{"compound": "L12 Pd₃Sn", "system": "r2SCAN-relaxed structure", "method": "LAK + Boltzmann transport with a constant relaxation time", "remark": "the same calculation in r2SCAN missed its lab check on Hall coefficients for a constant mean free path", "ordinary low-field Hall coefficient RH at 295 K (negative for electrons) [×10⁻¹⁰ m³/C]": 25.5}
{"compound": "gas-phase ion-pair formation e⁻ + V(NMe2)3 → V(NMe2)2⁺ + NMe2⁻ + e⁻", "method": "ωB97M-V//ωB97X-D3(BJ)", "remark": "not checked against measurements", "0 K thermochemical threshold energy [eV]": 8.66}
{"compound": "CH4 adsorbed on bare rutile SnO2(110)", "system": "coverage 0.78 per nm², intact", "method": "r2SCAN+rVV10", "shortest nonbonded C···Sn distance between adsorbate C and surface Sn [Å]": 2.92, "largest Δd(C-H) on adsorption [Å]": 0.010}
{"compound": "host O atom near the interface of a-HfO₂ on a-In₃GaZn₂O₈", "system": "2.0 Å into the amorphous HfO2 from interface 1, total charge +1, reaction: O-H → H on another O, sought towards the channel's middle", "method": "HSE06 + transition-state theory with a kT/h prefactor", "remark": "one path at one site in one model; a higher saddle may be missing; more than one step, with one saddle converged; not checked against measurements", "log10 kf (kf in s⁻¹, ZPE-corrected) at 125 °C": -1.8, "log10 kf (kf in s⁻¹, ZPE-corrected) at 400 °C": 4.4}
{"compound": "MgSiO₃ glass", "system": "reaction Si-O + HF → Si-F + H-O of one molecule with one Si-O bond, at one 1.62 Å bond picked as typical, with the attacked Si bonded to 4 O, and the leaving O to 1 Si and 2 Mg at angles of 98° and 130° to the bond, with the molecule beside it, before it reacts", "method": "r2SCAN+rVV10", "remark": "a learned potential made the glass; other bonds change too", "partial charge of the attacked silicon from Bader analysis [e]": 3.23, "leaving O Bader charge [e]": -1.62, "Bader charge of the fluorine from the molecule [e]": -0.82, "partial charge (Bader) on the transferred H [e]": 0.70}
{"compound": "amorphous Si3N4 with 4.3 NH2 and 4.3 NH per nm²", "system": "reaction [C2H2N3]* + HfCp(NMe2)3 → NMe2* + [C2H2N3]Hf(C5H5)(NMe2)2 (HfCp(NMe2)3 = (cyclopentadienyl)tris(dimethylamido)hafnium) at a full inhibitor layer of 1,2,4-triazole (bound by triazole + NH2* → C2H2N3* + NH3; 3.4 per nm²), less one molecule per cell,, 1.16 nm² cell", "method": "r2SCAN+rVV10", "remark": "not checked against measurements; its edge-sharing tetrahedra may be unusually reactive; one patch of a glass that a learned potential made; the slab has a lower form", "reaction energy from the separated reactants to the adsorbed products [eV]": -1.38, "overall energy change of reaction from isolated reactants to isolated products [eV]": -0.77}
{"compound": "intermetallic PdPb₂", "space_group": "I4/mcm", "system": "r2SCAN-relaxed structure", "method": "PBEsol + Boltzmann transport with a constant mean free path", "remark": "the same calculation in r2SCAN missed its lab check; a component's sign depends on the scattering that is assumed", "normal Hall coefficient at 295 K (low field along a, negative for n-type conduction) [×10⁻¹⁰ m³/C]": -0.948, "low-field ordinary Hall coefficient RH at 295 K for B ∥ c [×10⁻¹⁰ m³/C]": -2.66, "orientationally averaged weak-field ordinary Hall coefficient at 295 K [×10⁻¹⁰ m³/C]": -1.52}
{"compound": "an extra Al atom in amorphous Ta3N5", "system": "charge +3, mean over cells", "method": "DFT-r2SCAN", "remark": "a learned potential made the glass", "q_Bader(Al) at the migration saddle [e]": 2.48, "transition-state total magnetic moment for migration [μB]": 0, "first-neighbor distance of Al at the saddle point for migration [Å]": 1.79, "distortion energy of the amorphous matrix at the saddle point for migration [eV]": 4.38}
{"compound": "bare W(110)", "system": "tetrakis(ethylmethylamido)hafnium adsorbed on a full inhibitor layer of (dimethylamino)trimethylsilane (bound by SiMe3(NMe2) → SiC5H14N* + ½ H2; 2.0 per nm²), less one molecule per cell,, 1.48 nm² cell", "method": "r2SCAN+rVV10", "nearest-neighbour distance from the molecule's Hf to surface W [Å]": 3.16, "nearest-neighbour distance from the molecule's N to surface W [Å]": 2.27, "vertical position of the precursor's Hf atom relative to the topmost non-hydrogen atom of the unperturbed layer, positive above [Å]": -1.9, "net QTAIM (Bader) charge of the adsorbed species [e]": -0.31}
{"compound": "3C-SiC", "space_group": "F-43m", "system": "vacancy of Si next to interstitial H, 3C polytype, charge -1, spin 1, about C3v symmetry, nucleus: C with 1 H at 1.10 Å and 3 Si at 1.86 Å, 3.31 Å from the atom with the most spin", "method": "r2SCAN on HSE06 geometries", "local spin population from Voronoi analysis [electrons]": 0.006}
{"compound": "Ir_4 cluster on hydroxylated α-Al₂O₃(0001) with 15.3 bridging OH groups per nm²", "system": "before reaction with the surface", "method": "r2SCAN+rVV10", "remark": "this method missed its lab check; the flat form isn't level", "energy of the heaped or upright form less the flat-lying form [eV]": -0.67}
{"compound": "reaction 1/2 [RhCl(CO)2]2(g) + 1/6 (CH3)2NNH2(g) → Rh(s) + 1/3 HCN(g) + 2 CO(g) + HCl(g)", "method": "optB88-vdW//rev-vdW-DF2", "remark": "this method missed its lab check, putting depositions too far uphill", "ΔE_elec of reaction [eV]": 2.10, "ΔG_rxn (200 °C, each gas at 1 bar) [eV]": 0.06, "ΔG_rxn (300 °C, each gas at 1 bar) [eV]": -0.31, "ΔG_rxn (400 °C, each gas at 1 bar) [eV]": -0.68}
{"compound": "aqueous Si-Si cleavage reaction between HF and the Si(SiH₃)(OH)F-SiH₃ cluster model of silicon", "system": "3 added explicit waters, c(etchant) = 1 mol/L, along the associative path", "method": "ωB97M-V/SMD//B3LYP-D4", "remark": "this method missed its lab check", "gas-phase electronic energy term in the Gibbs free energy barrier ΔG‡ at 25 °C [kJ mol⁻¹]": 95.7, "continuum solvation contribution to the Gibbs energy of activation at 25 °C [kJ mol⁻¹]": -76.8, "ZPE contribution to ΔG‡ at 25 °C [kJ mol⁻¹]": 4.7, "thermal enthalpy contribution to the Gibbs free energy of activation at 25 °C [kJ mol⁻¹]": -0.5, "−TΔS contribution to ΔG‡ at 25 °C [kJ mol⁻¹]": 51.6}
{"compound": "gas-phase reaction W(OEt)5 → W(OH)(OEt)4 + C2H4", "method": "PBE0-D3(BJ)//ωB97M-V", "remark": "not checked against measurements", "single-step enthalpy barrier at 298 K [kJ mol⁻¹]": 236.2}
{"compound": "amorphous oxide with a metal composition of In:Ga:Zn = 2:1:1", "system": "O atom (neighbours Zn at 1.93 Å (which has 4 O), In at 2.09 Å (4 O), In at 2.29 Å (5 O), Zn at 2.42 Å (5 O); 2.71 Å from the defect) at an O vacancy (charge +2; the missing O was bonded to 2 In and 1 Ga; nearest metals In at 2.2 Å, Ga at 2.7 Å, Zn at 2.7 Å, In at 2.7 Å and Zn at 3.0 Å)", "method": "r2SCAN with half a core hole", "remark": "such values missed their lab check; a learned potential made the glass", "O K-edge XANES onset shift (same atom, with defect minus without) [eV]": -0.98, "ΔE_centroid (O K-edge XAS, relative to the same atom without the defect) [eV]": -0.05}
{"compound": "an extra Sn atom in amorphous Ta4N5", "system": "relaxed from the largest voids, mean over sites", "method": "DFT-r2SCAN", "remark": "this method missed its lab check; a learned potential made the glass; other atoms move most in some hops; the glass settled further at some sites; single hops understate the barrier to diffusion", "energy barrier of the most facile single hop [eV]": 2.06, "E_sol at the saddle point of the easiest hop, referenced to bulk Sn [eV]": 4.04}